Calculated properties

BaPtSnGe2 in I4mm by DFT-LDA -> computed electronic band gap 0.00 eV
scheelite-type BaWO4 in I41/a, #88 by MS2 -> computed electronic band gap 5.04 eV
tetragonal SrZn2Bi2 in I4/mmm, #139 by r2SCAN meta-GGA -> computed electronic band gap 0.00 eV
B2 RhAl by HSE06 hybrid DFT -> computed electronic band gap 0.00 eV
NbMoS4 in R3m, 1 + 1 superlattice by rev-vdW-DF2 -> computed electronic band gap 0.00 eV
In2AsP in P4/nmm, 2 + 2 superlattice by HSE12 -> computed electronic band gap 0.00 eV
tetragonal SrRhNiBi2 in P4/nmm, #129 by mBEEF -> computed electronic band gap 0.00 eV
monoclinic YLuTa2S8 in P2/m, #10, 1 + 1 superlattice by HSE12s -> computed electronic band gap 0.94 eV